First-principles data

We ran r2SCAN meta-GGA on Pd2PtGa [P4/mmm] and found that its permittivity at 633 nm (ε1) is -2.6 and its permittivity at 633 nm (ε2) is 36.

We ran r2SCAN meta-GGA on Ba2Sc2O5 [C2/c] and found that its electrons per atom (filled shells, Ba 5p) is 5.9, its band centre from the valence band top (filled shells, Ba 5p) is -10.66 eV, its electrons per atom (filled shells, Sc 3d) is 1.4, its band centre from the valence band top (filled shells, Sc 3d) is -1.94 eV, its electrons per atom (filled shells, O 2p) is 5.1 and its band centre from the valence band top (filled shells, O 2p) is -1.49 eV.

When Ca6Pd2Si [P-62m] is calculated with r2SCAN meta-GGA, the unscreened plasma energy of free electrons is 2.72 eV, the least unscreened plasma energy over polarisations is 2.43 eV, the lowest plasmon is 9.24 eV, the plasmonic quality −ε1/ε2 at 633 nm is 0.22, the sunlight absorbed by an opaque piece is 50 % and the daylight through a 10 nm film is 42 %.

We ran r²SCAN+rVV10 on K2CeCdS4 [P2/m] and found that its volume is 25.4 Å³ per atom.